Q³ α-cristobalite SiO2(101) surface (4.9 SiOH nm⁻²), band of the Si-O stretch of OH bonded to Si (the lower in wavenumber of 2 such; one mode per cell) at the reacting site after the step O-H* + SiMe2(NMe2)2 → O-SiMe(NMe2)2* + CH4, 1.6 nm² cell | rev-vdW-DF2 (remark: such values missed their lab check in r2SCAN+rVV10; the product may have lower forms) | harmonic frequency ω 874 cm⁻¹